HSE06 + one-dimensional multiphonon theory predicts that nitrogen substituting for carbon next to the nitrogen interstitial in 4H-SiC (P63mc) (C(h) site, total magnetization 1 μ_B (q = +1) and 0 μ_B (q = 0), metastable structure at q = +1) (remark: such values missed their lab check badly, and real capture can be far faster) has a direct multiphonon capture cross-section at 300 K (hole capture at charge 0) of 2.3e-16 cm², a direct multiphonon capture cross-section at 150 K (hole capture at charge 0) of 3.3e-16 cm², a direct multiphonon capture cross-section at 450 K (hole capture at charge 0) of 1.9e-16 cm², a direct multiphonon capture coefficient at 300 K (hole capture at charge 0) of 2.1e-09 cm³/s and an activation energy of the capture cross-section near 300 K (hole capture at charge 0) of -0.01 eV.
r2SCAN + one-dimensional multiphonon theory with HSE06 coupling gives nitrogen substituting for oxygen next to nitrogen substituting for oxygen in monoclinic HfO2 (at O sites with 3 Hf neighbors (average 2.08 Å) and 3 Hf neighbors (average 2.08 Å), spin moment 1 μB in the +1 charge state and 0 μB in the 0 charge state) (remark: it has rearranged away from the named sites; one charge is never the lowest (negative U); the host also self-traps holes; from an extrapolated curve; depends on where the coupling is taken; such values missed their lab check badly, and real capture can be far faster) a direct multiphonon capture cross-section at 300 K (hole capture at charge 0) of 3.3e-16 cm².
r2SCAN + one-dimensional multiphonon theory with HSE06 coupling predicts that substitutional indium next to the oxygen interstitial in diamond cubic Si (Fd-3m) (total spin moment of 1 μB in the 0 charge state and 0 μB in the -1 charge state) (remark: the pair isn't bound at some charges; one vibration describes it poorly; from an extrapolated curve; such values missed their lab check badly, and real capture can be far faster) has a direct multiphonon capture cross-section at 300 K (electron capture at charge 0) of 2.2e-22 cm².
HISS + one-dimensional multiphonon theory with HSE06 coupling predicts that boron substituting for gallium next to lithium substituting for gallium in wurtzite GaN (total spin moment of 1 μB in the -1 charge state and 0 μB in the -2 charge state) (remark: from an extrapolated curve; other routes probably dominate; such values missed their lab check badly, and real capture can be far faster) has a direct multiphonon capture cross-section at 300 K (hole capture at charge -2) of 4.1e-15 cm².